| Formula | Symmetry | System | Method | Result |
|---|---|---|---|---|
| TaIrCo₄ | F4̄3m, No. 216 | neutral tantalum monovacancy, 24-site supercell | r2SCAN meta-GGA | density of states within about 0.4 eV of the Fermi level 0.931 states/eV per atom; spin polarisation near the Fermi level -49.45 %; net spin moment of the cell 30.18 μB; largest spin moment on one atom 1.953 μB |
| ScCu5 | P6/mmm | - | GGA-PBEsol | density of states within about 0.4 eV of the Fermi level 0.583 states/eV per atom; shear modulus (Hill average) 54.22 GPa; Young's modulus (Hill average) 143.7 GPa; elastic constant C11 204.6 GPa; elastic constant C12 99.95 GPa; elastic constant C13 95.28 GPa |
| La₃GeN | C2/m, No. 12 | neutral lanthanum monovacancy (14-fold site), 30-site supercell | HSEsol | density of states within about 0.4 eV of the Fermi level 0.562 states/eV per atom |
| TiMoCN | P3̄m1, No. 164 | - | HSE06 hybrid DFT | density of states within about 0.4 eV of the Fermi level 0.388 states/eV per atom |
| ordered LaNi₂In₀.₅Ga₁.₅ | P4̄m2, No. 115 | neutral antisite gallium on the nickel sublattice (site 2 of 3), 30-site supercell | HSE06 hybrid DFT | density of states within about 0.4 eV of the Fermi level 0.537 states/eV per atom |
| Ca2MgPd3Sb4 | P-4m2 | neutral Sb interstitial, 30-atom cell | r2SCAN+D3(BJ)+SOC | density of states within about 0.4 eV of the Fermi level 0.332 states/eV per atom |
| CoPtSi | F4̄3m, No. 216 | neutral cobalt monovacancy, 24-site supercell | DFT-LDA | density of states within about 0.4 eV of the Fermi level 0.576 states/eV per atom |
| Sc₃Ru₂IrAl₃ | P6̄2m, No. 189 | neutral ruthenium monovacancy, 27-site supercell | HSE06 hybrid DFT | density of states within about 0.4 eV of the Fermi level 0.505 states/eV per atom |
| NbRh | P4/mmm, No. 123 | platinum substitutional on rhodium, 1/16 substitution | N12 | density of states within about 0.4 eV of the Fermi level 0.892 states/eV per atom |
| VW2CN2 | P-6m2 | neutral V vacancy, 24-atom cell | r2SCAN meta-GGA | density of states within about 0.4 eV of the Fermi level 0.319 states/eV per atom |
| NbRhPtZn | I4̄m2, No. 119 | neutral antisite rhodium on the zinc sublattice, 32-site supercell | GGA-PBEsol | density of states within about 0.4 eV of the Fermi level 0.466 states/eV per atom |
| HfCo₂B₂ | I4/mmm, No. 139 | phosphorus substitutional on boron, 1/10 substitution | r2SCAN meta-GGA | density of states within about 0.4 eV of the Fermi level 0.388 states/eV per atom |